First-principles data

tetragonal (P42/nmc) ZrO2 with Sc on 12.5% of the cation sites and F on 6.25% of the anion sites, stress-free, one quasi-random Zr28Sc4O60F4 cell | r2SCAN+rVV10 | mean Bader charge of Sc 2.14 e | mean Bader charge of Zr 2.70 e | mean Bader charge of O -1.35 e | mean Bader charge of F -0.82 e
[AsO3(OH)]²⁻ anion in water, tetrahedral, S = 0 | B3LYP-D4/C-PCM with no outer waters | highest harmonic wavenumber 3765 cm-1
reaction GeHFCl2(g) → GeFCl2(g) + H(g) | B2GP-PLYP-D3(BJ)//ωB97X-D3(BJ) (remark: not checked against measurements) | bond dissociation energy at 0 K 3.35 eV
gaseous CoMe(CO)4⁻, doublet, rearranged, anion of: tetracarbonyl(methyl)cobalt | ωB97X-D3(BJ) | Hirshfeld charge on the Co atom -0.10 e | Hirshfeld spin population on the Co atom 0.68
gas-phase dissociative ionization e⁻ + Si(OMe)2(OtBu) → Si(OMe)2 + OtBu⁺ (rearranged) + 2 e⁻ | ωB97M-V//ωB97X-D3(BJ) (remark: not checked against measurements) | thermochemical threshold energy at 0 K 8.53 eV
one Rh atom on free-standing monolayer 1H-MoS2 with Nb in place of one Mo, at the transition state for passing through | r2SCAN+rVV10 | shortest Rh-Nb distance 2.97 Å | deformation energy of the sheet 6.49 eV
gas-phase reaction Rh(C5Me5)(chd) + H2 → RhH(chd) + C5Me5H, chd: 1,3-cyclohexadiene | CCSD(T)//PBE0-D3(BJ) (remark: not checked against measurements) | reaction enthalpy at 298 K 265.2 kJ/mol
amorphous In-Zn-O with In:Zn = 1:5, Zn atom (bonded to 4 O at 1.93 to 2.05 Å) (the 2nd highest in coupling of 3 such), no defects, quench #2 | LAK on r2SCAN geometries (remark: such values missed their lab check; a learned potential made the glass) | quadrupole coupling C_Q of ⁶⁷Zn 19.9 MHz